Simulation summary

HfO2 [Pca21], La on Hf's site next to Y on Hf's site, charge -1, spin 1/2, about C1 symmetry, nucleus: Hf with 7 O at 2.04 to 2.25 Å, 4.07 Å from the atom with the most spin | PBEsol on HSE06 geometries (remark: this charge is never the stable one; the electron may be partly the host's own) | spin density integrated over the atom's Voronoi cell 0.008 electrons
3C-silicon carbide [F4̄3m], V_Si–P_Si pair, 3C polytype, charge -1, spin 1, about Cs symmetry, nucleus: Si with 4 C at 1.82 to 1.92 Å, 1.82 Å from the atom with the most spin, mean of 2 alike | HSE06 | spin density integrated over the atom's Voronoi cell 0.010 electrons | integrated s spin density inside the atomic PAW sphere -0.003 electrons | l = 1 component of the spin population in the atom's PAW sphere -0.005 electrons | atomic d spin population ρd (PAW sphere) 0.010 electrons